Within r²SCAN+rVV10, an unsupported (110) slab of rutile GeO2 (space group P42/mnm) containing 6 cation layers (2×1 in-plane supercell, unpassivated) (remark: not checked against measurements) is found to have a diagonal component of the surface stress tensor along the 5.75 Å cell edge (tension positive) of 4.39 N/m, a surface stress τ transverse to the 5.75 Å unit-cell edge (τ > 0 tensile) of -1.63 N/m and an absolute value of the shear surface stress τ_xy with x parallel to the 5.75 Å lattice vector of 0.00 N/m.